Simulation summary

PBE predicts that ordered CdS0.4Se0.6 [I-4m2, no. 119] has a ρ_calc of 5.059 g cm⁻³, a mean nearest-neighbour (NN) spacing of 2.624 Å, a unit cell dimension a of 4.313 Å, a lattice parameter c of 30.46 Å and a Cd-site bond length averaged over the 4 nearest neighbours of 2.641 Å.
PBE gives Na2TaNbO6 [P4/mmm, no. 123] a ρ_calc of 5.488 g cm⁻³, a mean nearest-neighbour (NN) spacing of 2.149 Å, a unit cell dimension a of 3.977 Å, a lattice parameter c of 7.954 Å and a shortest interatomic distance involving Nb of 1.985 Å.